Simulation summary

Os3As2 in P-3m1, +4.5% shear strain between [0001] and [11-20]; PBEsol; softest optical mode frequency at q = 0 (negative if unstable): 85.25 cm-1
B7P2Bi3Sb2 in R3m, P = 2.5 GPa; HSE06; theoretical min. direct gap: 0.877 eV